DFT results

a-InGaZnO$_4$ model prepared by cooling at 270 K/ps, O atom (bonded to 1 In and 2 Ga; 3.24 Å from the defect) at an O vacancy holding one H (charge -1; as H on metal; the missing O was bonded to 2 In, 1 Ga and 1 Zn; nearest metals Ga at 1.8 Å, Zn at 1.9 Å, In at 2.3 Å, In at 3.5 Å and In at 3.6 Å) by LAK on r2SCAN geometries (remark: such values missed their lab check; a learned potential made the glass; metals trap two of the electrons, and in HSE06 such forms are almost never as stable as charge +1; includes a lasting rearrangement of the glass) → C_Q(¹⁷O) 4.12 MHz
amorphous InZnO_x (In/Zn = 1/3), O atom (bonded to 1 In and 3 Zn; 3.06 Å from the defect) at an O vacancy (charge 0; the missing O was bonded to 3 In and 1 Zn; nearest metals In at 2.0 Å, In at 2.0 Å, In at 2.7 Å, Zn at 2.7 Å and Zn at 2.9 Å) by HSE06 on r2SCAN geometries (remark: such values missed their lab check; a learned potential made the glass; it may ionize in a larger cell; the sign means little, as η is near 1) → C_Q(¹⁷O) 3.43 MHz
amorphous In-Ga-Zn oxide (In:Ga:Zn = 2:2:1), O atom (bonded to 1 In and 2 Ga at 1.83 to 2.17 Å), defect-free, quenched sample 6 by HSE06 on r2SCAN geometries (remark: such values missed their lab check; a learned potential made the glass) → C_Q(¹⁷O) 5.02 MHz
In$_2$O$_3$ with an amorphous structure, O atom (bonded to 4 In at 2.11 to 2.30 Å) (the lower in coupling of 2 such), defect-free, melt-quenched sample 3 by r2SCAN with semicore states (remark: such values missed their lab check; a learned potential made the glass) → C_Q(¹⁷O) 2.18 MHz
amorphous indium gallium zinc oxide with an atomic ratio of In:Ga:Zn = 3:1:2, O atom (bonded to 3 In and 1 Zn; 3.01 Å from the defect) at an O vacancy holding two H (charge +2; as one H on metal and a hydroxyl; the missing O was bonded to 2 In and 1 Ga; nearest metals In at 2.1 Å, In at 2.4 Å, Ga at 2.4 Å, Ga at 3.2 Å and Zn at 3.5 Å) by HSE06 on r2SCAN geometries (remark: such values missed their lab check; a learned potential made the glass) → C_Q(¹⁷O) -2.79 MHz
amorphous indium gallium zinc oxide with an atomic ratio of In:Ga:Zn = 10:1:1, O atom (bonded to 4 In at 2.15 to 2.63 Å), defect-free, melt-quenched sample 2 by LAK on r2SCAN geometries (remark: such values missed their lab check; a learned potential made the glass) → C_Q(¹⁷O) 0.69 MHz
amorphous indium gallium zinc oxide with an atomic ratio of In:Ga:Zn = 1:1:2, O atom (bonded to 2 In and 1 Ga; 2.46 Å from the defect) at interstitial H (charge -1; as H on metal; nearest metals Ga at 1.7 Å, In at 1.9 Å, Zn at 2.7 Å, In at 3.1 Å and Zn at 3.2 Å) by LAK on r2SCAN geometries (remark: such values missed their lab check; a learned potential made the glass; usually not the lowest form at this charge) → C_Q(¹⁷O) 5.28 MHz
amorphous In-Ga-Zn oxide (In:Ga:Zn = 4:1:1), O atom (bonded to 3 In; 3.53 Å from the defect) at an O vacancy (charge +2; the missing O was bonded to 3 In and 1 Ga; nearest metals Ga at 2.1 Å, In at 2.5 Å, In at 2.5 Å, In at 2.6 Å and Zn at 2.8 Å) by HSE06 on r2SCAN geometries (remark: such values missed their lab check; a learned potential made the glass) → C_Q(¹⁷O) 3.16 MHz
amorphous indium gallium zinc oxide with an atomic ratio of In:Ga:Zn = 4:2:3, O atom (bonded to 1 In and 2 Ga; 3.29 Å from the defect) at an O vacancy holding one H (charge +1; as H on metal; the missing O was bonded to 2 In and 1 Zn; nearest metals In at 2.0 Å, Zn at 2.1 Å, In at 2.1 Å, Ga at 3.5 Å and In at 3.5 Å) by DFT-r2SCAN (remark: such values missed their lab check; a learned potential made the glass) → C_Q(¹⁷O) 3.83 MHz, electric-field-gradient (EFG) asymmetry η 0.46
amorphous InZnO_x (In/Zn = 5/1), O atom (bonded to 3 In and 1 Zn; 1.85 Å from the defect) at interstitial H (charge +1; as a hydroxyl; nearest metals In at 2.4 Å, Zn at 2.5 Å, In at 2.6 Å, Zn at 2.9 Å and In at 3.2 Å) by DFT-r2SCAN (remark: such values missed their lab check; a learned potential made the glass) → C_Q(¹⁷O) 1.64 MHz, electric-field-gradient (EFG) asymmetry η 0.70
amorphous indium gallium zinc oxide with an atomic ratio of In:Ga:Zn = 1:2:1, O atom (bonded to 1 In and 2 Ga; to 1 In and 3 Ga without the defect; 3.98 Å from the defect) at an O vacancy holding one H (charge +1; as H on metal; the missing O was bonded to 1 In and 2 Ga; nearest metals Ga at 1.8 Å, In at 1.9 Å, Ga at 2.2 Å, Ga at 3.6 Å and Ga at 3.7 Å) by DFT-r2SCAN (remark: such values missed their lab check; a learned potential made the glass; includes a lasting rearrangement of the glass) → C_Q(¹⁷O) 5.03 MHz, electric-field-gradient (EFG) asymmetry η 0.29
amorphous indium gallium zinc oxide with an atomic ratio of In:Ga:Zn = 1:3:6, O atom (bonded to 4 Zn; 3.78 Å from the defect) at interstitial H (charge -1; as H on metal; nearest metals Ga at 1.6 Å, Zn at 1.9 Å, Ga at 2.5 Å, Zn at 3.2 Å and Zn at 3.5 Å) by DFT-r2SCAN (remark: such values missed their lab check; a learned potential made the glass; usually not the lowest form at this charge) → C_Q(¹⁷O) 0.69 MHz, electric-field-gradient (EFG) asymmetry η 0.71
amorphous indium gallium zinc oxide with an atomic ratio of In:Ga:Zn = 5:1:3, O atom (bonded to 1 Ga and 2 Zn; 2.44 Å from the defect) at interstitial H (charge -1; as H on metal; nearest metals Zn at 1.7 Å, Zn at 1.8 Å, Zn at 1.9 Å, In at 3.3 Å and In at 3.3 Å) by HSE06 on r2SCAN geometries (remark: such values missed their lab check; a learned potential made the glass; usually not the lowest form at this charge) → C_Q(¹⁷O) 3.66 MHz
amorphous In-Ga-Zn oxide (In:Ga:Zn = 2:1:1), O atom (bonded to 1 In and 2 Ga at 1.84 to 2.19 Å), defect-free, quenched sample 6 by r2SCAN with semicore states (remark: such values missed their lab check; a learned potential made the glass) → C_Q(¹⁷O) 5.13 MHz